DFT results

The reaction O-H* + Hf(OtBu)4 → O-Hf(OtBu)3* + tBuOH (Hf(OtBu)4 = tetrakis(tert-butoxo)hafnium) at a full inhibitor layer of butylphosphonic acid (bound by BuPO3H2 + OH* → PC4H10O3* + H2O; 3.3 per nm²), less one molecule per cell, on a-HfO2 with an OH site density of 6.7 sites/nm² (1.19 nm² cell, gas at 10 Pa) was studied in transition-state theory on rev-vdW-DF2//r²SCAN+rVV10 (remark: not checked against measurements; a surface atom is drawn up, over an unknown barrier; an unconfirmed saddle; crowded by its periodic images; one patch of a glass that a learned potential made; with estimated vibrations), where its Arrhenius activation energy of the reaction from the adsorbed state at 250 °C equals 0.85 eV and its decadic logarithm of the rate coefficient in s⁻¹ for reaction out of the adsorbed state at 250 °C equals 4.1.
Within transition-state theory on HSE06-D3(BJ)//r²SCAN+rVV10, the reaction O-H* + Ru(EtCp)2 → O-Ru(EtCp)* + EtCpH (Ru(EtCp)2 = bis(ethylcyclopentadienyl)ruthenium) at a full inhibitor layer of benzotriazole (bound by benzotriazole + OH* → C6H4N3* + H2O; 2.1 per nm²) on a-SiO2 with an OH site density of 4.1 sites/nm² (1.45 nm² cell, gas at 10 Pa) (remark: not checked against measurements; an unconfirmed saddle; one patch of a glass that a learned potential made; the slab has a lower form; with estimated vibrations) is found to have an Arrhenius activation energy of the reaction from the adsorbed state at 250 °C of 2.71 eV, a decadic logarithm of the rate coefficient in s⁻¹ for reaction out of the adsorbed state at 250 °C of -15.0, a lg(k_rev/s⁻¹), T = 250 °C of 5.9 and a log10 of the reaction probability at 250 °C of -23.7.
Within transition-state theory on r²SCAN+rVV10, the reaction RuCp2 → C10H9Ru* + H* (by C-H scission; RuCp2 = bis(cyclopentadienyl)ruthenium) at a full inhibitor layer of pyridine (bound by pyridine → C5H4N* + ½ H2; 4.7 per nm²), less one molecule per cell, on pristine Cu(111) (1.48 nm² cell, gas at 10 Pa) (remark: not checked against measurements; with estimated vibrations) is found to have an Arrhenius activation energy of the reaction from the adsorbed state at 250 °C of 1.71 eV, a log10 of the first-order pre-exponential factor for reaction of the adsorbed species in s⁻¹ at 250 °C of 12.7, a decadic logarithm of the rate coefficient in s⁻¹ for reaction out of the adsorbed state at 250 °C of -3.8, a lg(k_rev/s⁻¹), T = 250 °C of 5.5 and a log10 of the reaction probability at 250 °C of -14.3.
The reaction PH3 → PH2* + H* (with the H going to the surface's N, opening one of the surface's Si-N bonds) on amorphous Si3N4 with 4.3 NH2 and 4.3 NH per 100 Å² of surface (1.16 nm² cell, gas at 10 Pa) was studied in transition-state theory on HSE06-D3(BJ)//r²SCAN+rVV10 (remark: r2SCAN+rVV10 missed its lab check on sticking probabilities; an unconfirmed saddle; its edge-sharing tetrahedra may be unusually reactive; one patch of a glass that a learned potential made; the saddle may be that of another motion; the slab has a lower form; with estimated vibrations), where its Arrhenius activation energy of the reaction from the adsorbed state at 250 °C equals 0.98 eV, its decadic logarithm of the rate coefficient in s⁻¹ for reaction out of the adsorbed state at 250 °C equals 1.5, its lg(k_rev/s⁻¹), T = 250 °C equals 6.0 and its log10 of the forward turnover frequency in s⁻¹ at 250 °C, neglecting the reverse reaction equals -5.7.